According to HSE06 hybrid DFT, Pt<sub>5</sub>Al (110) [P4/mmm, no. 123] (d<sub>slab</sub> = 3.9 Å) has a density of states within about 0.2 eV of the Fermi level of 0.510 states/eV per atom.
According to B3LYP, V<sub>Se</sub><sup>0</sup> (6-fold site) in HfSe<sub>5</sub> [Cmcm, no. 63] (36-atom supercell) has a calculated widest gap near the Fermi level of 1.399 eV and a calculated gap between filled and empty levels of 1.399 eV.
According to r2SCAN meta-GGA, Ni<sub>Cr</sub> in WMoCrC<sub>3</sub> [P-6, no. 174] (1 in every 6 substituted) (remark: doubtful) has a substitution energy of 2.58 eV.
At the r2SCAN meta-GGA level, Mg substituting for Sc in YScAl4 [F-43m] (1 in 8) shows a lattice constant a of 7.717 Å, a mean distance from the doped site to its 16 nearest neighbours of 3.252 Å and a change in volume per atom of 0.104 %.
According to PET-OMat-S (machine-learned potential), Ti<sub>5</sub>NbAl<sub>6</sub> [Immm, no. 71] has a bulk modulus of 117 GPa.
According to SOGGA11-X, Sr substituting for Na in NaBC [P63/mmc] (12.5% Sr) (remark: doubtful) has a calculated widest gap near the Fermi level of 1.636 eV, a net spin moment of the cell of 0.000 μB and a largest spin moment on one atom of 0.000 μB.
At the rev-vdW-DF2 level, Hf<sub>3</sub>CSb (100) [Cmcm, no. 63] (d<sub>slab</sub> = 3.5 Å) (remark: doubtful: it includes the strain energy of another functional's geometry) shows a surface energy of 2.11 J/m².
At the r2SCAN meta-GGA level, Sn<sub>Sb</sub> (site 3 of 4) in HgGa<sub>4</sub>Sb<sub>4</sub>Te [R3m, no. 160] (1 in every 16 substituted) shows a substitution energy of 0.80 eV.
At the PET-MAD-S 1.6 (machine-learned potential) level, Cs<sub>2</sub>NH<sub>5</sub> [Cm, no. 8] shows a shear modulus (Hill average) of 4.11 GPa, a Young's modulus (Hill average) of 10.62 GPa, a Poisson's ratio (Hill average) of 0.293, a longitudinal speed of sound in a polycrystal of 2.196 km/s, a transverse speed of sound in a polycrystal of 1.187 km/s and an elastic Debye temperature of 144.6 K.
According to HSE06 hybrid DFT, ilmenite-type SnTiO<sub>3</sub> (remark: doubtful: it includes the strain energy of another functional's geometry) has a formation energy of -2.46 eV per atom.
According to r2SCAN meta-GGA, Li substituting for Ga in SrMgZnGa2 [I-4m2] (1 in 10) has a lattice constant a of 4.402 Å, a lattice constant c of 11.42 Å, a mean distance from the doped site to its 5 nearest neighbours of 2.757 Å and a change in volume per atom of 1.034 %.
At the HSE06 hybrid DFT level, the (10-10) surface of Fe3Al2Si [P63/mmc] (12.4 Å film) (remark: doubtful: it includes the strain energy of another functional's geometry) shows a surface energy of 1.64 J/m².
According to HSE06 hybrid DFT, Si substituting for Ga in CaRh2GaGe [I4mm] (1 in 5) has a density of states within about 0.4 eV of the Fermi level of 0.298 states/eV per atom.
At the HSE06 hybrid DFT level, Sc<sub>3</sub>ZnAl<sub>3</sub>Si<sub>2</sub> (10-10) [P-62m, no. 189] (d<sub>slab</sub> = 17.4 Å) shows a work function of 3.29 eV.
At the r2SCAN meta-GGA level, AgCuAl<sub>3</sub> (110) [I4mm, no. 107] (d<sub>slab</sub> = 4.0 Å) shows a calculated band gap of 0.00 eV.
According to r2SCAN meta-GGA, V<sub>Si</sub><sup>0</sup> in a sheet of SiP (64-atom supercell) has a work function of 5.79 eV.
According to MACE-MPA-0+D3(BJ) (machine-learned potential), Ca<sub>8</sub>AuBi<sub>5</sub> [I-4, no. 82] has a shear modulus (Hill average) of 16.65 GPa, a Young's modulus (Hill average) of 44.11 GPa, an elastic constant C11 of 83.26 GPa, an elastic constant C12 of 19.86 GPa, an elastic constant C13 of 22.38 GPa and an elastic constant C33 of 81.54 GPa.
At the r2SCAN meta-GGA level, Ti<sub>11</sub>MoSe<sub>16</sub> [Pm, no. 6] shows a density of states within about 0.4 eV of the Fermi level of 0.593 states/eV per atom.
At the SCAN+rVV10 level, Mg<sub>6</sub>AuBi<sub>2</sub> [P-62m, no. 189] shows a density of states within about 0.2 eV of the Fermi level of 0.191 states/eV per atom.
At the DFT (PBEsol) level, Co<sub>Ru</sub> in NaBa<sub>3</sub>RuO<sub>6</sub> [R-3c, no. 167] (1 in every 4 substituted) (remark: not the ground state; doubtful: the moment doesn't fit the electron count, so bands are partly filled on this k-mesh) shows a net spin moment of the cell of 9.952 μB and a largest spin moment on one atom of 1.508 μB.
According to r2SCAN meta-GGA, ZnSn<sub>2</sub>Bi [R3m, no. 160] has a volume of 27.1 Å³ per atom.
At the vdW-DF3-opt2 level, a neutral Ru vacancy in RuNiCu2Al4 [Amm2] (32-atom cell) shows a density of states within about 0.4 eV of the Fermi level of 0.302 states/eV per atom.
At the r2SCAN+D3(BJ) level, an ultrathin sheet of As<sub>2</sub>S<sub>2</sub>Se [P2<sub>1</sub>/c, no. 14] (layer count 2) shows an electron affinity of 3.88 eV.
At the HISS level, InBiO<sub>4</sub> (010) [Cmmm, no. 65] (d<sub>slab</sub> = 10.6 Å) shows an ionization energy of 9.14 eV.